formula; symmetry; system; theory; remark; ΔE_sub [eV]
SrAl₂Se₄; Cccm, orthorhombic; germanium substituting for aluminum (GeAl), 1 in 16; optPBE-vdW; doubtful: it includes the strain energy of another functional's geometry; 2.51
Sr₂ZnS₃; Pnma, orthorhombic; cadmium substituting for zinc (CdZn), 1 in 8; hybrid DFT (HSE06); doubtful: it includes the strain energy of another functional's geometry; 0.60
CeFe₂P₂; I4/mmm, tetragonal; yttrium substituting for cerium (YCe), 1 in 5; DFT (PBEsol); -; -0.28
NaInSe2; R-3m; Si substituting for In, 1 in 7; DFT (PBEsol); -; 1.27
TiCo₂Ni₃Al₄; P4mm, tetragonal; germanium substituting for aluminum (GeAl) (site 3 of 4), 1 in 16; DFT (PBEsol); -; 0.80
PbZn3S4; P-43m; Li substituting for Zn, 1 in 12; hybrid DFT (HSE06); -; -0.55
MgZn₂Te₃; P2₁, monoclinic; cadmium substituting for zinc (CdZn) (site 1 of 2), 1 in 8; hybrid DFT (HSE06); doubtful: it includes the strain energy of another functional's geometry; 0.08
Sc₃GeTe₂; C2/c, monoclinic; nickel substituting for germanium (NiGe), 1 in 6; r2SCAN+rVV10; doubtful; 2.22
Mg₉In₂Al; P4/mmm, tetragonal; calcium substituting for magnesium (CaMg) (site 1 of 4), 1 in 36; optB88-vdW; doubtful: it includes the strain energy of another functional's geometry; -0.31
UPt₂Si₂; Fmmm, orthorhombic; lutetium substituting for uranium (LuU), 1 in 6; PBEsol+D3(BJ)-ATM; doubtful: it includes the strain energy of another functional's geometry; -1.58
alpha-molybdenum diboride; -; gadolinium substituting for molybdenum (GdMo), 1 in 8; MACE-MPA-0 (machine-learned potential); -; -1.00
CdZn₆O₇; Imm2, orthorhombic; aluminum substituting for zinc (AlZn) (site 3 of 3), 1 in 12; DFT (PBEsol); -; -3.28
CrNiP; P6̄2m, hexagonal; arsenic substituting for phosphorus (AsP) (9-fold site), 1 in 9; hybrid DFT (HSE06); doubtful: it includes the strain energy of another functional's geometry; 0.74
ScAuGa; P31m; Li substituting for Au (next to 6 Ga and 3 Sc), 1 in 9; hybrid DFT (HSE06); -; 1.01
LiScRhSb; F4̄3m, cubic; ruthenium substituting for rhodium (RuRh), 1 in 8; r2SCAN+rVV10; -; 1.18
CaCo₂P₂; P3₂21, trigonal; rhodium substituting for cobalt (RhCo) (site 2 of 2), 1 in 12; r2SCAN+rVV10; -; -0.47